Simulation summary

Crystal, Space group, System, Functional, Remark, Result
amorphous indium gallium zinc oxide with an atomic ratio of In:Ga:Zn = 5:1:3, -, "O atom (neighbours Zn at 2.01 Å (which has 4 O), In at 2.13 Å (5 O), In at 2.15 Å (5 O), Zn at 2.16 Å (4 O); 2.31 Å from the defect) at an O vacancy (charge +2; the missing O was bonded to 2 In, 1 Ga and 1 Zn; nearest metals In at 2.3 Å, In at 2.3 Å, Zn at 2.5 Å, Ga at 2.9 Å and In at 3.3 Å)", LAK with a full core hole on r2SCAN geometries, such values missed their lab check; a learned potential made the glass; the structure isn't a minimum in HSE06; includes a lasting rearrangement of the glass, O K-edge absorption onset shift relative to the same atom without the defect -0.94 eV; defect-induced shift of the same atom's O K-edge absorption centroid 0.31 eV
gas-phase reaction SnH3(OtBu) → SnH3(OH) + Me2C=CH2, -, -, CCSD(T)//PBE0-D3(BJ), not checked against measurements, ΔH_298K for the reaction 59.2 kJ/mol
wurtzite AlN, P63mc, "interstitial H next to interstitial N, charge +1, spin 1/2, about C1 symmetry, nucleus: N with 1 H at 1.03 Å, 1 N at 1.34 Å and 2 Al at 1.90 to 1.93 Å, part of the defect, 1.34 Å from the atom with the most spin", DD-PBE0 on HSE06 geometries, -, isotropic ¹⁴N hfcc 2.25 MHz; dipolar hyperfine coupling T of ¹⁴N (A∥ = A_iso + 2T) 11.6 MHz; e²Qq/h (¹⁴N) 3.44 MHz; atomic spin population (Voronoi partitioning) 0.171 electrons
N occupying the oxygen site in a-InGaZnO4, -, "oxygen position formerly bound to one zinc (1.96 Å) and two indium atoms (2.03, 2.08 Å)", hybrid DFT (HSE06), "a learned potential made the glass; not checked against measurements, and a related check on crystals missed; a single hole may be bound too weakly; one site in one model", donor ionization energy (+/0) 1.43 eV; E_CBM - E(0/-) 0.15 eV; E(+/0) - E_VBM 0.95 eV; acceptor ionization energy (0/-) 2.23 eV
freestanding (001)-oriented monoclinic ZrO2 (P21/c) thin film with a thickness of 6 cation layers, -, 2 HF adsorbed on each surface per 27 Å² cell, r2SCAN on r2SCAN+rVV10 geometries, not checked against measurements, "surface energy per unit area (mean of both faces, relative to the crystal and free HF at 0 K) -0.76 J/m^2; ΔE vs. bulk m-phase (P21/c) and free HF at 0 K -211.3 meV per cation; reaction energy per HF taken up by the bare film (negative if exothermic) -1.958 eV"
pristine rhodium (111) substrate, -, "C atom (bonded to H, 2 C and Zr; one of 5 alike) of intact adsorbed ZrCp(NMe2)3, adsorption density 1.01 nm⁻²", r2SCAN ΔSCF on r2SCAN+rVV10 geometries, not checked against measurements, "initial-state part of the C 1s shift (relative to C bonded to H, 2 C and Zr in gaseous ZrCp(NMe2)3, after adding the adsorbate-free surface's work function) 1.87 eV"
wz-ZnO with a cation-site Mg concentration of 16.7%, -, "(0001)-oriented film at +3% biaxial strain, single Zn40Mg8O48 special quasirandom structure", DFT (LDA), not checked against measurements, cell parameter a 3.291 Å; cell length c 4.957 Å
β-trisilicon tetranitride, -, "antimony-for-silicon substitution, charge 0, spin 1/2, about Cs symmetry, nucleus: Sb with 4 N at 1.99 to 2.03 Å, part of the defect and with the most spin", hybrid DFT (HSE06), this charge is never the stable one, e²qQ/h for ¹²¹Sb -116 MHz; electric field gradient asymmetry parameter 0.87; atomic spin population (Voronoi partitioning) 0.323 electrons; Ns↑ − Ns↓ in the atom's PAW sphere 0.212 electrons; p-orbital spin population in the atom's PAW sphere 0.049 electrons; integrated d spin density inside the atomic PAW sphere 0.025 electrons
the gas-phase dissociative electron attachment e⁻ + Ge(dmamp)2 → Ge(dmamp)⁻ (rearranged) + dmamp, -, dmamp: 1-dimethylamino-2-methyl-2-propoxo, ωB97M-V//ωB97X-D3(BJ), not checked against measurements, "Eth (thermochemical, 0 K) 4.06 eV"
"H-passivated Si(001)-2×1, except at the reaction site, with a single Sb atom in the closest non-bonded top-layer site of the same type", -, "reaction SiH2Cl2(g) → SiH2Cl* + Cl* (dissociative adsorption) at the two atoms of one dimer (bare Si and bare Si), Sb not H-terminated, 2.36 nm² slab cell", transition-state theory on rev-vdW-DF2//r2SCAN+rVV10, r2SCAN+rVV10 missed its lab check on barriers, log10 of the rate coefficient in s⁻¹ for crossing the barrier out of the adsorbed state at 800 °C 11.5; log10 of the rate coefficient in s⁻¹ for crossing the barrier out of the adsorbed state at 1000 °C 11.5
B2 ruthenium monoaluminide, "Pm-3m, cubic", "J ∥ [10-1] on (111), single crystal, Fuchs-Sondheimer-type diffuse surfaces with p = 0", r2SCAN + a Boltzmann size-effect model, not checked against measurements; its bulk resistivity comes from a calculation that missed its lab check, thin-film resistivity at 295 K and 5 nm thickness 13.2 uOhm cm; thin-film resistivity at 295 K and 10 nm thickness 9.98 uOhm cm; thin-film resistivity at 295 K and 20 nm thickness 8.25 uOhm cm
dissociative attachment process e + AsOBr → O⁻ + AsBr in the gas phase, -, -, CCSD(T)//ωB97X-D3(BJ), not checked against measurements, "Eth (thermochemical, 0 K) 3.77 eV"
the gas-phase dissociative ionization e⁻ + BH(NEt2) → BH + NEt2⁺ (rearranged) + 2 e⁻, -, -, ωB97M-V//ωB97X-D3(BJ), not checked against measurements, "Eth (thermochemical, 0 K) 9.61 eV"
pristine (111) facet of Pt, -, "ordered monolayer of the thiol C11H24S (R-SH → RS* + ½ H2, R = undecyl), molecular coverage 5 nm⁻², 1 per periodic cell", rev-vdW-DF2, -, gauche defect count of the molecular tails 0 per cell; mean count of surface attachment bonds 3 per molecule; average distance from the adsorbate's S to the surface Pt atoms it is bonded to 2.51 Å
"germanium-doped ZrO2 in the polar Pca2_1 phase, Ge on 6.25% of cation sites", -, "biaxially strained (0%) (111) film, one Zr30Ge2O64 special quasi-random supercell, monodomain state, direction 1 the long axis and direction 3 the polar axis, with P measured from fluorite", DFT-PBEsol, not checked against measurements, elastic stiffness constant C11 304 GPa; elastic stiffness constant C22 359 GPa; elastic stiffness constant C33 365 GPa; elastic stiffness constant C23 128 GPa; elastic stiffness constant C13 99 GPa; elastic stiffness constant C12 120 GPa
CH3C(CH3)C(CH3)CH3* on Ru(10-15), -, -, optB88-vdW//rev-vdW-DF2, the same calculation in rev-vdW-DF2 missed its lab check, adsorbate binding energy (negative = attractive) -1.93 eV; ΔE_form (ref. CH4(g) and H2(g)) 2.54 eV
cyclic CH(O)CHCHCHCH adsorbed on the Ir(111) surface, -, -, r2SCAN+rVV10//rev-vdW-DF2, the same calculation in rev-vdW-DF2 missed its lab check, E_f [H2O(g)/CH4(g)/H2(g) reference] 4.98 eV
"Si(100)-2×1 surface saturated with H–Si–Si–OH dimers, all oriented the same way within a row", -, "Si atom (in C3H9Si; bonded to 3 C, and to O of the surface) of the adsorbed product of the step O-H* + SiMe3(NMe2) → O-SiMe3* + HNMe2, adsorption density 0.85 nm⁻²", HSE06 ΔSCF on r2SCAN+rVV10 geometries, "its lab check passed, but had no case like this; the product may have lower forms", binding energy Eb of the silicon 2p3/2 level with respect to the vacuum level of the surface without adsorbates (calibrated to one measured line) 105.38 eV; Si 2p3/2 relative binding energy (substrate line set to zero) 1.70 eV
gaseous Pd(O2CH)2, -, name: bis(formato)palladium, binary-encounter-Bethe (BEB) theory on Hartree-Fock orbitals with an ωB97M-V threshold, not checked against measurements; Hartree-Fock's electronic state may differ from DFT's, maximum total EI cross section 13.2 Å²; energy of the electron-impact ionisation cross-section maximum 98 eV
Cl2 on α-cristobalite SiO2(101) with 2.4 trimethylsiloxy and 2.4 OH groups per nm², -, "coverage 0.61 per nm², reacted: split into CH3Cl (with CH3 from the surface, unbound) and Cl (on Si), 1 Cl-Cl bond opened", HSE06-D3//r2SCAN+rVV10, not checked against measurements; one of several forms of this termination; other products may be lower, reactive adsorption energy relative to the gas-phase molecule (negative = exothermic) -2.65 eV
reaction H2O* → OH* + H* on Mo5Si3(110), -, -, non-spin-polarized r2SCAN+rVV10//rev-vdW-DF2 in VASP, the same calculation in rev-vdW-DF2 missed its lab check; these minima needn't be the lowest, "Ea,fwd (from the adjacent pre-TS minimum) 0.552 eV; reverse barrier height measured from the first local minimum past the saddle point 0.884 eV"
Mg4Rh7P6, "Im-3m, cubic", r2SCAN lattice parameters and atomic positions, LAK, -, ρ₀λ product (constant mean free path approximation) 31.2 ×10⁻¹⁶ Ω m²
Lu5Pt3, "P63/mcm, hexagonal", r2SCAN lattice parameters and atomic positions, DFT-PBEsol, -, "a-axis ρ₀λ figure of merit in the constant-mean-free-path approximation 25.2 ×10⁻¹⁶ Ω m²; c-axis ρ₀λ figure of merit in the constant-mean-free-path approximation 12.8 ×10⁻¹⁶ Ω m²; ρλ product (constant mean free path, from the direction-averaged conductivity) 19.0 ×10⁻¹⁶ Ω m²"
"wurtzite AlN alloyed with Ca and Ti at 8.33% and 8.33% of the cation sites, respectively", -, "(0001) monodomain film, in-plane biaxial strain -2%, a single quasi-random Al40Ca4Ti4N48 configuration", DFT (LDA), the same calculation in r2SCAN+rVV10 missed its lab check, "out-of-plane d33,f of a substrate-clamped film 4.16 pm/V"